Computed values

compound, case, theory, remark, ¹⁷O quadrupolar coupling constant C_Q [MHz]
InGaZnO4 in the amorphous phase, "O atom (bonded to 3 In and 1 Ga at 1.90 to 2.29 Å), no defects, quench #5", HSE06 on r2SCAN geometries, such values missed their lab check; a learned potential made the glass, -3.32